First-principles data

| Compound | Space group | System | Method | Result |
|---|---|---|---|---|
| alpha-PbO2-type SnO2 | Pbcn | (100) surface, 4.8 Å film | rigid-ion Morse (force field) | γ_surf 2.62 J m-2 |
| Ti3In | - | (0001) slab, approximately 7 Å thick, with Hf on the outermost In sites | r2SCAN+rVV10 | calculated bandgap 0.00 eV |